Formula; Space group; Theory; Result
hexagonal As2 Cr3 Fe3 Ge1; P-62m; r2SCAN; "reflectance (450 nm) 44 %; reflectance (550 nm) 44 %; reflectance (633 nm) 45 %; reflectance (650 nm) 46 %"
orthorhombic Mg3 Rh1 Sn1; Cmcm; r2SCAN; states at the Fermi level 0.40 per eV per atom